FeCo3 [No. 129] by r2SCAN => unit cell dimension a 2.813 Å, c-axis lattice parameter 11.30 Å
Al6PAs5 [No. 21], Zn atom occupying an Al lattice site (next to 3 As and 1 P), 1 out of 12 by r2SCAN => unit cell dimension a 5.611 Å, unit cell dimension b 17.06 Å, c-axis lattice parameter 5.627 Å, mean dopant-site bond length (CN = 4) 2.447 Å, change in average atomic volume -0.121 %
bixbyite indium oxide [No. 206], Mn atom occupying an In lattice site (site 1 of 2), 1 out of 16 by r2SCAN => unit cell dimension a 10.12 Å, mean dopant-site bond length (CN = 6) 2.066 Å, change in average atomic volume -1.275 %
CuNiIrS4 [No. 74] by PBEsol => unit cell dimension a 6.746 Å, unit cell dimension b 6.900 Å, c-axis lattice parameter 9.576 Å
K2Cu2GeS4 [P2/c], Si substituting for Ge, 1 in 4 by r2SCAN => unit cell dimension a 7.050 Å, unit cell dimension b 5.337 Å, c-axis lattice parameter 11.04 Å, mean dopant-site bond length (CN = 4) 2.143 Å, change in average atomic volume -0.986 %
Nb2TiMoC4 [No. 119] by r2SCAN => unit cell dimension a 4.414 Å, c-axis lattice parameter 8.814 Å
delafossite LaCuO2 [R-3m], Be substituting for Cu, 6.25% Be by r2SCAN => unit cell dimension a 3.868 Å, c-axis lattice parameter 16.70 Å, mean dopant-site bond length (CN = 2) 1.455 Å, change in average atomic volume -0.376 %
Sr3PtSn3 [No. 2], Ge atom occupying a Sn lattice site (next to 1 Pt and 1 Sn), 1 out of 12 by r2SCAN => unit cell dimension a 4.803 Å, unit cell dimension b 6.361 Å, c-axis lattice parameter 15.03 Å, mean dopant-site bond length (CN = 2) 2.723 Å, change in average atomic volume -1.250 %